Calculated properties

crystal	symmetry	case	method	result
CuIn₃Sb₂Te₂(114) surface	P-4m2, tetragonal	-	r2SCAN+rVV10	specific surface energy 0.5 J m-2
Pr2Sm3Sn4	P21/c	(001) surface	DFT (r2SCAN)	specific surface energy 1.0 J m-2
OSb₂Se₂	C2/m, monoclinic	-	r2SCAN+rVV10	average volume per atom 24 Å^3/atom
AgSnTb	P6₃mc, hexagonal	-	DFT (r2SCAN)	mass per unit volume 8.97 g/cm³; ΔE vs. competing phases -85 meV/atom; DOS at the Fermi level 0.12 per eV per atom
Rb2CdF4	I4/mmm	-	DFT (r2SCAN)	E_f -2.8 eV per atom
PSr	P-62m, hexagonal	-	diffusion Monte Carlo on cohesion (with LDA's fixed nodes)	cohesive energy E_coh from diffusion quantum Monte Carlo 3.66 eV per atom
YPt2Zn4	P42/mnm	(210) surface	DFT (r2SCAN)	specific surface energy 1.3 J m-2
Ca₄Sb₂Te	I-42d, tetragonal	-	r2SCAN+rVV10	mass per unit volume 4.20 g/cm³; ΔE vs. competing phases -21 meV/atom; cohesive energy (E_coh) 3.86 eV per atom